cubic argentous oxide(111) slab, film 10.9 angstroms in thickness by SevenNet-0 (machine-learned potential) => surface energy 0.46 J/m2
ordered AlTe₀.₂₅Se₀.₂₅S₀.₅ in P3m1, No. 156, neutral missing aluminum atom (site 1 of 4), supercell of 32 atoms by HSE06 (remark: doubtful) => net spin moment of the cell 1 μB
Y₃LaO₆(112̄0) slab in P3m1, No. 156, film 5.6 angstroms in thickness by r2SCAN => mean distance to the nearest neighbour 2.192 Å, distance between the film's outermost nuclei 4.435 Å, shortest distance between two atoms 2.044 Å
Ta₆C₂N in P312, No. 149, neutral missing tantalum atom, 27-atom supercell, referenced to the pure elements by PBE => formation energy 4.11 eV
VTiS₄ in P2/m, No. 10, freestanding sheet, thickness 1 layer by PBE+D3(BJ) => work function 5.57 eV
ordered Al₀.₅Ga₀.₅N in R3̄m, No. 166, neutral aluminum-on-gallium antisite defect, supercell of 28 atoms by PBE0@PBE => calculated widest gap near the Fermi level 4.323 eV, calculated gap between filled and empty levels 4.323 eV
AlAsN₂O(010) slab in Cc, No. 9, film 8.7 angstroms in thickness by PBEsol => mean distance to the nearest neighbour 1.728 Å, distance between the film's outermost nuclei 7.359 Å, shortest distance between two atoms 1.662 Å
ordered Na₀.₅Li₀.₅C in C2, No. 5, neutral missing carbon atom (site 3 of 3), supercell of 24 atoms by rev-vdW-DF2 => net spin moment of the cell 2 μB, largest spin moment on one atom 0.740 μB